Task: estimate the DFT-r2SCAN result for the C interstitial near the SiO2/4H-SiC(1-100) interface (4H-SiC side of interface 2, 6.2 Å deep, C_1Si_2 in the +2 state, Si_4 in the -2 state) (remark: one site in one model; shallow levels aren't counted; the defect moves or rebonds away from this site; its depth differs with its charge).
Answer: thermodynamically stable charge state with EF at the 4H-SiC valence band maximum 2 e and stable charge state at the CBM of 4H-SiC -2 e